{"formula": "amorphous mixed oxide of indium, gallium and zinc in the atomic proportions 1:4:1", "case": "O atom (bonded to 1 In, 1 Ga and 1 Zn; 3.75 Å from the defect) at an O vacancy (charge 0; the missing O was bonded to 1 In, 1 Ga and 2 Zn; nearest metals Zn at 1.7 Å, In at 1.7 Å, Zn at 1.8 Å, Ga at 2.4 Å and Ga at 3.6 Å)", "xc": "r2SCAN meta-GGA", "remark": "such values missed their lab check; a learned potential made the glass", "¹⁷O quadrupole coupling constant (C_Q) [MHz]": 5.55, "asymmetry parameter η of the electric field gradient tensor": 0.25}
{"formula": "amorphous In-Zn oxide (In:Zn = 2:1)", "case": "O atom (bonded to 1 In and 3 Zn; 2.75 Å from the defect) at interstitial H (charge -1; as a hydroxyl; nearest metals In at 2.5 Å, Zn at 2.5 Å, In at 2.6 Å, In at 2.7 Å and In at 3.0 Å)", "xc": "HSE06 on r²SCAN geometries", "remark": "such values missed their lab check; a learned potential made the glass; it may ionize in a larger cell; metals trap two of the electrons, and in HSE06 such forms are almost never as stable as charge +1", "¹⁷O quadrupole coupling constant (C_Q) [MHz]": 2.79}
{"formula": "amorphous indium gallium oxide with an atomic In:Ga ratio of 1:1", "case": "O atom (bonded to 3 In and 1 Ga at 1.87 to 2.31 Å), melt-quench model no. 8, without defects", "xc": "HSE06 on r²SCAN geometries", "remark": "such values missed their lab check; a learned potential made the glass", "¹⁷O quadrupole coupling constant (C_Q) [MHz]": -3.38}
{"formula": "amorphous mixed oxide of indium, gallium and zinc in the atomic proportions 2:3:1", "case": "O atom (bonded to 1 In, 2 Ga and 1 Zn at 1.84 to 2.45 Å), melt-quench model no. 5, without defects", "xc": "r2SCAN meta-GGA", "remark": "such values missed their lab check; a learned potential made the glass", "¹⁷O quadrupole coupling constant (C_Q) [MHz]": 2.97, "asymmetry parameter η of the electric field gradient tensor": 0.64}
{"formula": "amorphous Ga-Zn oxide (Ga:Zn = 1:2)", "case": "O atom (bonded to 3 Ga; to 2 Ga and 1 Zn without the defect; 2.44 Å from the defect) at an O vacancy (charge +2; the missing O was bonded to 1 Ga and 2 Zn; nearest metals Zn at 1.9 Å, Ga at 2.2 Å, Zn at 2.6 Å, Ga at 3.2 Å and Ga at 3.9 Å)", "xc": "r2SCAN meta-GGA", "remark": "such values missed their lab check; a learned potential made the glass; includes a lasting rearrangement of the glass", "¹⁷O quadrupole coupling constant (C_Q) [MHz]": 5.32, "asymmetry parameter η of the electric field gradient tensor": 0.32}
{"formula": "amorphous gallium zinc oxide with an atomic Ga:Zn ratio of 2:1", "case": "O atom (bonded to 3 Ga at 1.89 to 1.91 Å), melt-quench model no. 4, without defects", "xc": "HSE06 on r²SCAN geometries", "remark": "such values missed their lab check; a learned potential made the glass", "¹⁷O quadrupole coupling constant (C_Q) [MHz]": 5.05}
{"formula": "amorphous InGaZnO4 (a-InGaZnO4)", "case": "O atom (bonded to 1 In, 2 Ga and 1 Zn; 2.65 Å from the defect) at an O vacancy with one H 2.3 Å away (charge -1; as H on metal; the missing O was bonded to 3 In and 1 Ga; the metals nearest to the vacant site are In at 1.9 Å, In at 1.9 Å, Ga at 2.1 Å, In at 2.6 Å and Ga at 3.6 Å)", "xc": "HSE06 on r²SCAN geometries", "remark": "such values missed their lab check; a learned potential made the glass; it may ionize in a larger cell; metals trap two of the electrons, and in HSE06 such forms are almost never as stable as charge +1", "¹⁷O quadrupole coupling constant (C_Q) [MHz]": 3.62}
{"formula": "amorphous mixed oxide of indium, gallium and zinc in the atomic proportions 4:1:1", "case": "O atom (bonded to 3 In; 3.05 Å from the defect) at an O vacancy (charge 0; the missing O was bonded to 3 In; nearest metals In at 1.7 Å, In at 2.1 Å, In at 2.5 Å, In at 3.1 Å and In at 3.1 Å)", "xc": "LAK on r²SCAN geometries", "remark": "such values missed their lab check; a learned potential made the glass; it may ionize in a larger cell", "¹⁷O quadrupole coupling constant (C_Q) [MHz]": 4.21}
{"formula": "amorphous indium zinc oxide with an atomic In:Zn ratio of 1:1", "case": "O atom (bonded to 1 In and 2 Zn; 3.20 Å from the defect) at interstitial H (charge -1; as H on metal; nearest metals In at 1.8 Å, Zn at 2.6 Å, In at 3.1 Å, Zn at 3.1 Å and Zn at 3.1 Å)", "xc": "LAK on r²SCAN geometries", "remark": "such values missed their lab check; a learned potential made the glass; usually not the lowest form at this charge", "¹⁷O quadrupole coupling constant (C_Q) [MHz]": 4.74}
{"formula": "amorphous indium gallium oxide with an atomic In:Ga ratio of 1:2", "case": "O atom (bonded to 2 In and 1 Ga; 3.10 Å from the defect) (the lower in coupling of 2 such) at an O vacancy holding one H (charge -1; as H on metal; the missing O was bonded to 1 In and 2 Ga; nearest metals Ga at 1.8 Å, In at 2.1 Å, Ga at 2.4 Å, In at 3.0 Å and Ga at 3.6 Å)", "xc": "r2SCAN meta-GGA", "remark": "such values missed their lab check; a learned potential made the glass; it may ionize in a larger cell; metals trap two of the electrons, and in HSE06 such forms are almost never as stable as charge +1", "¹⁷O quadrupole coupling constant (C_Q) [MHz]": 5.13, "asymmetry parameter η of the electric field gradient tensor": 0.30}
{"formula": "amorphous mixed oxide of indium, gallium and zinc in the atomic proportions 5:1:6", "case": "O atom (neighbours Zn at 1.86 Å (which has 3 O), In at 2.07 Å (4 O), In at 2.11 Å (5 O); 2.5 Å from the defect) at an O vacancy holding one H (charge +1; as H on metal; the missing O was bonded to 3 In and 1 Ga; nearest metals Ga at 1.7 Å, In at 2.4 Å, In at 2.4 Å, In at 2.8 Å and Zn at 3.5 Å)", "xc": "r2SCAN meta-GGA", "remark": "such values missed their lab check; a learned potential made the glass", "¹⁷O quadrupole coupling constant (C_Q) [MHz]": 4.31, "asymmetry parameter η of the electric field gradient tensor": 0.15}
{"formula": "amorphous mixed oxide of indium, gallium and zinc in the atomic proportions 2:1:2", "case": "O atom (bonded to 2 Ga and 2 Zn; to 1 In, 1 Ga and 2 Zn without the defect; 2.49 Å from the defect) at an O vacancy (charge 0; the missing O was bonded to 2 Ga and 1 Zn; nearest metals Ga at 1.3 Å, Zn at 1.9 Å, Ga at 2.7 Å, Zn at 2.8 Å and In at 3.4 Å)", "xc": "r2SCAN meta-GGA", "remark": "such values missed their lab check; a learned potential made the glass; includes a lasting rearrangement of the glass", "¹⁷O quadrupole coupling constant (C_Q) [MHz]": 3.63, "asymmetry parameter η of the electric field gradient tensor": 0.40}
{"formula": "amorphous Ga2O3", "case": "O atom (bonded to 3 Ga; 2.91 Å from the defect) (the higher in coupling of 2 such) at interstitial H (charge -1; as H on metal; nearest metals Ga at 1.5 Å, Ga at 2.5 Å, Ga at 2.8 Å, Ga at 3.2 Å and Ga at 3.4 Å)", "xc": "r2SCAN meta-GGA", "remark": "such values missed their lab check; a learned potential made the glass; usually not the lowest form at this charge", "¹⁷O quadrupole coupling constant (C_Q) [MHz]": 5.55, "asymmetry parameter η of the electric field gradient tensor": 0.32}
{"formula": "amorphous In2O3 (a-In2O3)", "case": "O atom (bonded to 3 In; 3.56 Å from the defect) at an O vacancy with one H 2.5 Å away (charge -1; as H on metal; the missing O was bonded to 3 In; the metals nearest to the vacant site are In at 1.7 Å, In at 2.0 Å, In at 2.5 Å, In at 3.3 Å and In at 4.0 Å)", "xc": "r2SCAN meta-GGA", "remark": "such values missed their lab check; a learned potential made the glass; it may ionize in a larger cell; metals trap two of the electrons, and in HSE06 such forms are almost never as stable as charge +1", "¹⁷O quadrupole coupling constant (C_Q) [MHz]": 5.24, "asymmetry parameter η of the electric field gradient tensor": 0.19}
{"formula": "amorphous indium zinc oxide with an atomic In:Zn ratio of 5:1", "case": "O atom (bonded to 3 In and 1 Zn; 3.63 Å from the defect) at an O vacancy (charge +2; the missing O was bonded to 3 In and 1 Zn; nearest metals In at 2.2 Å, In at 2.3 Å, Zn at 2.7 Å, In at 2.7 Å and In at 3.4 Å)", "xc": "r2SCAN meta-GGA", "remark": "such values missed their lab check; a learned potential made the glass; the sign means little, as η is near 1", "¹⁷O quadrupole coupling constant (C_Q) [MHz]": -1.04, "asymmetry parameter η of the electric field gradient tensor": 0.95}
{"formula": "amorphous mixed oxide of indium, gallium and zinc in the atomic proportions 1:3:6", "case": "O atom (bonded to 1 Ga and 2 Zn; 3.53 Å from the defect) at an O vacancy holding one H (charge -1; as H on metal; the missing O was bonded to 1 Ga and 3 Zn; nearest metals Zn at 1.9 Å, Zn at 2.0 Å, Ga at 2.1 Å, Zn at 2.7 Å and Ga at 2.8 Å)", "xc": "HSE06 on r²SCAN geometries", "remark": "such values missed their lab check; a learned potential made the glass; metals trap two of the electrons, and in HSE06 such forms are almost never as stable as charge +1", "¹⁷O quadrupole coupling constant (C_Q) [MHz]": 4.99}
{"formula": "amorphous In-Ga-Zn oxide (In:Ga:Zn = 2:1:1)", "case": "O atom (bonded to 2 In, 1 Ga and 1 Zn; 2.80 Å from the defect) at an O vacancy holding one H (charge -1; as H on metal; the missing O was bonded to 3 In and 1 Zn; nearest metals Zn at 1.7 Å, In at 1.9 Å, In at 2.0 Å, In at 2.4 Å and Ga at 3.7 Å)", "xc": "HSE06 on r²SCAN geometries", "remark": "such values missed their lab check; a learned potential made the glass; it may ionize in a larger cell; metals trap two of the electrons, and in HSE06 such forms are almost never as stable as charge +1", "¹⁷O quadrupole coupling constant (C_Q) [MHz]": 1.10}
{"formula": "amorphous indium zinc oxide with an atomic In:Zn ratio of 1:5", "case": "O atom (bonded to 1 In and 2 Zn at 1.97 to 2.08 Å), melt-quench model no. 6, without defects", "xc": "r2SCAN meta-GGA", "remark": "such values missed their lab check; a learned potential made the glass", "¹⁷O quadrupole coupling constant (C_Q) [MHz]": 3.03, "asymmetry parameter η of the electric field gradient tensor": 0.52}
{"formula": "amorphous indium zinc oxide with an atomic In:Zn ratio of 1:3", "case": "O atom (bonded to 2 In and 2 Zn; 3.67 Å from the defect) at interstitial H (charge -1; as H on metal; nearest metals Zn at 1.7 Å, Zn at 1.8 Å, Zn at 2.4 Å, Zn at 3.0 Å and Zn at 3.3 Å)", "xc": "r2SCAN meta-GGA", "remark": "such values missed their lab check; a learned potential made the glass; it may ionize in a larger cell; usually not the lowest form at this charge", "¹⁷O quadrupole coupling constant (C_Q) [MHz]": 2.56, "asymmetry parameter η of the electric field gradient tensor": 0.85}
{"formula": "amorphous gallium zinc oxide with an atomic Ga:Zn ratio of 1:1", "case": "O atom (bonded to 1 Ga and 2 Zn; 3.12 Å from the defect) at interstitial H (charge +1; as a hydroxyl; nearest metals Zn at 2.4 Å, Zn at 2.4 Å, Zn at 2.4 Å, Zn at 2.7 Å and Ga at 2.7 Å)", "xc": "HSE06 on r²SCAN geometries", "remark": "such values missed their lab check; a learned potential made the glass", "¹⁷O quadrupole coupling constant (C_Q) [MHz]": 4.91}
{"formula": "amorphous mixed oxide of indium, gallium and zinc in the atomic proportions 1:1:4", "case": "O atom (bonded to 1 Ga and 3 Zn at 1.87 to 2.07 Å), melt-quench model no. 6, without defects", "xc": "r2SCAN meta-GGA", "remark": "such values missed their lab check; a learned potential made the glass", "¹⁷O quadrupole coupling constant (C_Q) [MHz]": -2.65, "asymmetry parameter η of the electric field gradient tensor": 0.48}
{"formula": "amorphous Ga-Zn oxide (Ga:Zn = 5:1)", "case": "O atom (neighbours Ga at 1.82 Å (which has 4 O), Ga at 1.84 Å (3 O), Ga at 1.88 Å (5 O); 2.59 Å from the defect) at an O vacancy holding two H (charge 0; as two H on metals; the missing O was bonded to 3 Ga; nearest metals Ga at 1.7 Å, Ga at 1.9 Å, Ga at 2.3 Å, Ga at 3.3 Å and Ga at 3.4 Å)", "xc": "LAK on r²SCAN geometries", "remark": "such values missed their lab check; a learned potential made the glass", "¹⁷O quadrupole coupling constant (C_Q) [MHz]": 4.69, "asymmetry parameter η of the electric field gradient tensor": 0.85}
{"formula": "amorphous mixed oxide of indium, gallium and zinc in the atomic proportions 10:1:1", "case": "O atom (bonded to 4 In; 3.04 Å from the defect) at an O vacancy holding one H (charge -1; as H on metal; the missing O was bonded to 3 In; nearest metals In at 1.8 Å, In at 2.2 Å, In at 2.2 Å, In at 2.9 Å and In at 3.6 Å)", "xc": "HSE06 on r²SCAN geometries", "remark": "such values missed their lab check; a learned potential made the glass; it may ionize in a larger cell; metals trap two of the electrons, and in HSE06 such forms are almost never as stable as charge +1", "¹⁷O quadrupole coupling constant (C_Q) [MHz]": -3.01}
{"formula": "amorphous gallium zinc oxide with an atomic Ga:Zn ratio of 1:5", "case": "O atom (bonded to 4 Zn; 3.35 Å from the defect) at an O vacancy holding one H (charge +1; as H on metal; the missing O was bonded to 4 Zn; nearest metals Zn at 1.6 Å, Zn at 2.0 Å, Zn at 2.1 Å, Zn at 2.9 Å and Zn at 3.5 Å)", "xc": "LAK on r²SCAN geometries", "remark": "such values missed their lab check; a learned potential made the glass", "¹⁷O quadrupole coupling constant (C_Q) [MHz]": -1.68}